DFT results

Compound  Case  Functional  Remark  Result
bare Si(100) slab with p(2×2) dimer buckling  C atom (bonded to 3 H and N; one of 2 alike) of intact adsorbed SiMe3(NMe2), adsorption density 0.85 nm⁻²  PBEsol ΔSCF on r²SCAN+rVV10 geometries  its lab check passed, but had no case like this  carbon 1s ionisation energy referred to the adsorbate-free surface's vacuum level after calibration against a single measured line 291.01 eV
adsorbate-free Mo(110)  C atom (bonded to 2 O and C, and to Mo of the surface) of intact adsorbed EtCOOH, adsorption density 0.89 nm⁻²  r²SCAN ΔSCF on r²SCAN+rVV10 geometries  its lab check passed, but had no case like this  C 1s core-level binding energy relative to EF (calibrated against one experimental peak) 286.52 eV
bare Ir(111)  C atom (in CH3; bonded to 3 H, and to Ir of the surface; one of 2 alike) of reacted GaMe3 (split into CH3Ga (on Ir) and 2 × CH3 (on Ir)), coverage 0.98 per nm²  PBEsol ΔSCF on r²SCAN+rVV10 geometries  its lab check passed, but had no case like this; other products may be lower  C 1s core-level binding energy relative to EF (calibrated against one experimental peak) 282.80 eV
gaseous N,N'-diisopropyl-N'',N''-dimethylguanidine (Hguan)  C atom (bonded to 3 H and C; C-C 1.53 Å; one of 2 alike), molecule in isolation  RPBE ΔSCF on r²SCAN+rVV10 geometries  -  C 1s core ionization energy (vacuum-level reference, calibrated using one measured peak) 290.30 eV; EB(C 1s) − EB(C 1s of C bonded to 4 H in gas-phase CH4) -0.54 eV
gaseous benzotriazole  C atom (bonded to H and 2 C; C-C 1.38 to 1.41 Å; the higher in binding energy of 2 such), isolated molecule  RPBE ΔSCF on r²SCAN+rVV10 geometries  -  C 1s core ionization energy (vacuum-level reference, calibrated using one measured peak) 290.50 eV; EB(C 1s) − EB(C 1s of C bonded to 4 H in gas-phase CH4) -0.34 eV
amorphous InGaZnO4 with a surface OH density of 6.9 nm⁻²  C atom (bonded to 3 H and N; one of 8 alike) of intact adsorbed Sn(NMe2)4, adsorption density 0.86 nm⁻²  r²SCAN ΔSCF on r²SCAN+rVV10 geometries  its lab check passed, but had no case like this; one small patch, and a learned potential made the glass; the surface is metastable, as it has a lower form; at best metastable, as a reacted form is lower  carbon 1s ionisation energy referred to the adsorbate-free surface's vacuum level after calibration against a single measured line 290.56 eV
dried amorphous SiO2, with strained, exposed Si and 1.4 free OH per nm²  C atom (in CH3; bonded to 3 H, and to Si of the surface) of reacted HfCp2Me2 (split into C11H13Hf (on O) and CH3 (on Si)), coverage 0.69 per nm²  HSE06 ΔSCF on r²SCAN+rVV10 geometries  its lab check passed, but had no case like this; one small patch, and a learned potential made the glass; the surface is metastable, as it has a lower form; other products may be lower  carbon 1s ionisation energy referred to the adsorbate-free surface's vacuum level after calibration against a single measured line 290.04 eV
gaseous N,N'-di-tert-butylacetamidine (HtBu-amd)  C atom (bonded to N and 3 C; C-N 1.46 Å, C-C 1.53 to 1.54 Å), molecule in isolation  PBEsol ΔSCF on r²SCAN+rVV10 geometries  -  C 1s core ionization energy (vacuum-level reference, calibrated using one measured peak) 291.05 eV; EB(C 1s) − EB(C 1s of C bonded to 4 H in gas-phase CH4) 0.21 eV